compound; case; theory; remark; result
low-density a-InGaZnO4 model with ρ = 4.75 g·cm⁻³; "Ga atom (bonded to 4 O; 3.82 Å from the defect) at an O vacancy holding one H (charge -1; as H on metal; the missing O was bonded to 1 In, 1 Ga and 2 Zn; nearest metals Zn at 1.7 Å, Ga at 2.0 Å, Zn at 2.3 Å, In at 2.5 Å and Zn at 3.2 Å)"; LAK on r²SCAN geometries; "such values missed their lab check; a learned potential made the glass; it may ionize in a larger cell; metals trap two of the electrons, and in HSE06 such forms are almost never as stable as charge +1"; quadrupole coupling C_Q of ⁷¹Ga 18.4 MHz
reaction of the F⁻ anion with Si(NH2)3–N(CH3)2 (model compound for SiCN) that cleaves the Si–N linkage in water; 3 further explicit waters, etchant at 1 mol/L, associative path; ωB97M-V/SMD//B3LYP-D4; this method missed its lab check; "electronic energy of the reactant complex relative to the separated reactants -47.9 kJ/mol; electronic energy of the first transition state relative to the separated reactants (Si-F forms) -6.3 kJ/mol; electronic energy of the first intermediate relative to the separated reactants (adduct) -29.2 kJ/mol; electronic energy of the second transition state relative to the separated reactants (H transfer) -19.8 kJ/mol; electronic energy of the second intermediate relative to the separated reactants (adduct) -48.0 kJ/mol; electronic energy of the third transition state relative to the separated reactants (Si-N breaks) -16.9 kJ/mol"
free pair of neutral rubidium and cesium atoms; lowest electronic state found, the interaction energy over the bare nuclei's repulsion; scalar-relativistic r²SCAN; not checked against measurements; "screening function (0.8 Å apart) 0.0169; screening function (0.9 Å apart) 0.0122; screening function (1 Å apart) 0.00923; screening function (1.1 Å apart) 0.00712; screening function (1.2 Å apart) 0.00554; screening function (1.3 Å apart) 0.00432"
clean Ru(0001); "bis(ethylcyclopentadienyl)ruthenium adsorbed on a full inhibitor layer of ethanethiol (bound by EtSH → C2H5S* + ½ H2; 6.3 per nm²), less one molecule per cell,, 1.57 nm² cell"; r²SCAN+rVV10; not checked against measurements; molecular adsorption energy (negative if bound) -0.66 eV
amorphous In-Ga-Zn-O (In:Ga:Zn = 2:1:2); "Ga atom (bonded to 5 O; 2.33 Å from the defect) at interstitial H (charge -1; as a hydroxyl; nearest metals Ga at 2.3 Å, In at 2.4 Å, In at 2.6 Å, Zn at 2.7 Å and In at 2.9 Å)"; LAK on r²SCAN geometries; "such values missed their lab check; a learned potential made the glass; metals trap two of the electrons, and in HSE06 such forms are almost never as stable as charge +1"; quadrupole coupling C_Q of ⁷¹Ga -38.9 MHz
Si-I; H–C defect pair (H_{i}–C_{i}), in its lowest form at each charge; r²SCAN; -; "transition level above valence band (+1/0) 0.30 eV; pressure coefficient of the transition level's height above the valence band (+1/0) -11 meV/GPa; pressure coefficient of the transition level's depth below the conduction band (+1/0) -7 meV/GPa"
V_O near the SiO2/Si0.75Ge0.25(110) interface, Si0.75Ge0.25 strained to Si; 0.9 Å into the amorphous SiO2 from interface 2, at a site bonded to 2 Si; HSE; one site in one model; "net spin moment (charge state 0) 0.00 μB; shortest distance across the vacancy, Si-Si (charge state 0) 2.54 Å"
Cu replacing Ni at the Σ9 (221) symmetric tilt boundary about [1-10] in CsCl-type NiAl; one solute atom per 0.74 nm²; r²SCAN; not checked against measurements; segregation energy from a substitutional site in bulk NiAl (negative if bound) (most stable site) -0.36 eV